Computed values

Task: estimate the r2SCAN+rVV10 result for the (001) MoCrSi₂ surface (P2₁) (14.1 Å film) (remark: doubtful: it includes the strain energy of another functional's geometry).
Answer: E_surf 2.58 J/m²

Q: What does revPBE give for a 2D slab of Hf₄TeS₇ (remark: doubtful: it includes the strain energy of another functional's geometry)?
A: The ΔE_mix vs. isostructural 2D HfS₂ and 2D HfTe₂ is 3.899 meV per atom.

Q: What does GGA-PBE give for the (010) InGaN₂ surface (Cm) (5.1 Å film)?
A: The ionization energy is 5.31 eV.

Q: What does GGA-PBEsol give for the (11-20) surface of MgZnSe2 (R3m) (12.2 Å film)?
A: The electron affinity χ is 3.85 eV.